crystal  space group  theory  result
Rb4HgP2S8  P-1  r2SCAN+rVV10 shifted to the HSE06 gap  refractive index at long wavelengths 2.05; electronic permittivity 4.22; refractive index at 589 nm 2.14; birefringence at long wavelengths 0.179; birefringence at 589 nm 0.219; Abbe number 17
TlGaSiF6  P3m1  r2SCAN  energy above hull 61 meV/atom; cohesive energy 4.40 eV/atom; density 4.99 g/cm³; formation energy with spin-orbit coupling -2.720 eV/atom
hexagonal Y5Sn3C  P6_3/mcm, hexagonal  r2SCAN  site moments (C) 0.04 μB
CsAlCl4  Pnma  r2SCAN+rVV10  field gradient Vzz (Cs) -3.58 ×10²¹ V/m²; field gradient's asymmetry (Cs) 0.01; quadrupole coupling size (Cs) 0.297 MHz; highest NQR line (Cs) 0.064 MHz; field gradient Vzz (Al) -0.33 ×10²¹ V/m²; field gradient's asymmetry (Al) 0.56
TiFeRhAl  F-43m  r2SCAN  elastic constant (C11) 395 GPa; elastic constant (C12) 121 GPa; elastic constant (C44) 133 GPa
Ba3CaTe4  Cmmm  r2SCAN+rVV10  hole mass (along b) 0.60 m_e; hole mass (along c) 0.64 m_e; hole mass (along a) 0.67 m_e
Na3Ba2EuBiSb2  Amm2  r2SCAN+rVV10  field gradient Vzz (Ba) 9.92 ×10²¹ V/m²; field gradient's asymmetry (Ba) 0.11; quadrupole coupling size (Ba) 56.6 MHz; highest NQR line (Ba) 28.4 MHz; field gradient Vzz (Eu) 10.5 ×10²¹ V/m²; field gradient's asymmetry (Eu) 0.08
tetragonal Y2Pd4P3  I-4m2, tetragonal  r2SCAN  permittivity at 633 nm (ε1) 2.2; permittivity at 633 nm (ε2) 15